Computed values

Task: estimate the r2SCAN result for neutral Va<sub>In</sub> (site 3 of 4) in In<sub>4</sub>GaAl<sub>3</sub>N<sub>8</sub> in Pm, #6 (32 atoms/cell).
Answer: average outward relaxation of the first-neighbor shell around the defect 0.106 angstrom and maximum displacement of a host atom from its unrelaxed position 0.197 angstrom

Q: What does r2SCAN give for neutral Sc<sub>Al</sub> in Sc<sub>3</sub>AgAl<sub>3</sub>Ge<sub>2</sub> in P31m, #157 (27 atoms/cell)?
A: The average outward relaxation of the first-neighbor shell around the defect is 0.034 angstrom and the maximum displacement of a host atom from its unrelaxed position is 0.175 angstrom.

Q: What does r2SCAN give for neutral Va<sub>Nb</sub> in TaNbWMo in Cmm2, #35 (36 atoms/cell)?
A: The average outward relaxation of the first-neighbor shell around the defect is -0.077 angstrom and the maximum displacement of a host atom from its unrelaxed position is 0.103 angstrom.

Task: estimate the r2SCAN result for neutral Ga<sub>Zn</sub> in ZnGa<sub>2</sub>O<sub>4</sub> in Imma, #74 (28 atoms/cell).
Answer: average outward relaxation of the first-neighbor shell around the defect -0.083 angstrom and maximum displacement of a host atom from its unrelaxed position 0.096 angstrom